With r²SCAN+rVV10, we obtain for the etch step (*Si)2(*SiCl)GeCl + H(g) → (*Si)(*SiCl)GeHCl + *Si• (H• breaking the Ge-Si back bond, from the Ge side) on Si0.5Ge0.5(100)-(2×1), with one Cl on each dimer atom (at a site with one Ge that starts bonded to Cl at 2.16, Si at 2.40, Si at 2.41 and Si at 2.46 Å, whose 2.41 Å bond breaks, 1.22 nm² cell) (remark: one random arrangement of the alloy) a dipole change Δμ per cell along the outward surface normal (adsorbed-product state minus starting surface) of 0.05 e Å.

Calculations on the etch step (*Ge)(*GeH)GeBr2 → the surface without it + GeBr2(g) (GeBr2 leaving; once the site has reacted with 1 HBr) on Ge(110) with a single hydrogen atom chemisorbed on each first-layer germanium atom (1.36 nm² supercell) with r²SCAN+rVV10 yield a change in supercell dipole along the outward surface normal, from the pre-reaction surface to the post-reaction surface free of gaseous products of 0.33 e Å.

With r²SCAN+rVV10, we obtain for the etch step (*O)2SiF2 + CF3(g) → (*O)SiF2• + *OCF3 (CF3• breaking the Si-O back bond, from the O side; once the site has reacted with 1 HF) on (101)-oriented SiO2 in the alpha-cristobalite phase with 4.9 surface F atoms per nm² (1.63 nm² supercell) (remark: other bonds change too) a μ⊥(TS) − μ⊥(initial surface) per cell, positive toward the vacuum of 0.25 e Å.

With r²SCAN+rVV10, we obtain for the etch step *GaF3 + *O + HF(g) + H2O(g) → *GaF3-F + *O-H + H2O(g) (HF splitting its H-F bond over GaF3 and O, with H2O as the proton's relay) on fluorinated β-Ga2O3(010), with 2.9 terminal F and 8.7 bridging F per nm² (1.37 nm² cell) (remark: the saddle covers only a later part of the step; the surface is metastable, as it has a lower form) a μ⊥(TS) − μ⊥(initial surface) per cell, positive toward the vacuum of 0.02 e Å.

With r²SCAN+rVV10, we obtain for the etch step *Al + *OH + HCl(g) → *Al-Cl + H2O(g) (HCl turning OH into H2O) on hydroxylated α-Al2O3(1-102) (4.1 nm⁻² terminal OH, 4.1 nm⁻² bridging OH) (1.22 nm² supercell) a change in supercell dipole along the outward surface normal, from the pre-reaction surface to the post-reaction surface free of gaseous products of -0.36 e Å.

Calculations on the etch step (*N)2(*NH)Si(OH) + HF(g) + HF(g) → (*N)(*NH)SiF(OH) + *NH + HF(g) (HF breaking the Si-N back bond (to *N), with a second HF as the proton's relay) on β-Si3N4(0001) with surface group densities of 6.0 nm⁻² for OH and 6.0 nm⁻² for NH (1.50 nm² supercell) with r²SCAN+rVV10 (remark: the surface is metastable, as it has a lower form) yield a change in supercell dipole along the outward surface normal, from the pre-reaction surface to the post-reaction surface free of gaseous products of 0.18 e Å.

Calculations on the reaction O-ZrCl3* + H2O → O-ZrCl2(OH)* + HCl (co-reactant's ligand exchange; following O-H* + ZrCl4 → O-ZrCl3* + HCl; the grafted Zr is bonded to one O and one OH of the surface) on amorphous HfO2 with 6.7 OH per nm² (1.19 nm² cell) with r²SCAN+rVV10 (remark: one patch of a glass that a learned potential made) yield a Δμ⊥ per cell after the step vs. the surface before it (positive outward, any gas product removed) of 0.55 e Å.

With r²SCAN+rVV10, we obtain for the reaction N2H4(g) + H* → N2H3* + H2(g) (exchange with a surface group; the molecule's H atom bonds to the surface group's H atom, and the rest of the molecule stays on the surface) at a surface Al atom on otherwise clean AlN(11-20) (1.07 nm² cell) a Δμ⊥ per cell after the step vs. the surface before it (positive outward, any gas product removed) of 0.34 e Å.

With r²SCAN+rVV10, we obtain for the reaction SnH3* + H* → SnH2* + H2(g) (elimination from an adsorbed fragment; the group's H leaves with the other site's H) at the two atoms of one dimer (Si-SnH3 and Si-H) on otherwise hydrogen-covered, 2×1-reconstructed (001) surface of silicon (2.36 nm² surface cell) a change in the slab's outward dipole per supercell on going from the initial surface to the saddle point of 0.02 e Å, a transition-state Hirshfeld charge of the reacting silicon atom of 0.04 e and a transition-state Hirshfeld charge of the reacting tin atom of 0.24 e.

With r²SCAN+rVV10, we obtain for a neutral Zn atom on Al's site in bare AlN(11-20) (1.07 nm² surface cell) a change in the cell's outward dipole (with Zn in the top atomic layer, from the slab with Zn in the fifth atomic layer) of 0.02 e Å, a change in the cell's outward dipole (with Zn in the second atomic layer, from the slab with Zn in the fifth atomic layer) of 0.13 e Å, a change in the cell's outward dipole (with Zn in the third atomic layer, from the slab with Zn in the fifth atomic layer) of 0.02 e Å and a change in the cell's outward dipole (with Zn in the fourth atomic layer, from the slab with Zn in the fifth atomic layer) of 0.18 e Å.

With r²SCAN+rVV10, we obtain for the reaction Cl* + H* → HCl(g) (recombinative desorption) at two bonded surface atoms (Al-Cl and As-H) on (110) surface of AlAs, otherwise clean (1.36 nm² surface cell) a change in the slab's outward dipole per supercell on going from the initial surface to the saddle point of 0.17 e Å and a Δμ⊥ per cell after the step vs. the surface before it (positive outward, any gas product removed) of 0.15 e Å.

Calculations on a neutral Al atom on Si's site in H-covered Si(001)-2×1 (2.36 nm² cell) with r²SCAN+rVV10 yield a change in the cell's outward dipole (with Al in the top atomic layer, from the slab with Al in the ninth atomic layer) of -0.39 e Å, a change in the cell's outward dipole (with Al in the third atomic layer (between the dimer rows), from the slab with Al in the ninth atomic layer) of -0.31 e Å, a change in the cell's outward dipole (with Al in the third atomic layer (under a dimer row), from the slab with Al in the ninth atomic layer) of -0.35 e Å, a change in the cell's outward dipole (with Al in the fourth atomic layer (under a dimer row), from the slab with Al in the ninth atomic layer) of -0.27 e Å, a change in the cell's outward dipole (with Al in the sixth atomic layer, from the slab with Al in the ninth atomic layer) of -0.15 e Å and a change in the cell's outward dipole (with Al in the top atomic layer, without that site's H, from the slab with Al in the ninth atomic layer) of 0.05 e Å.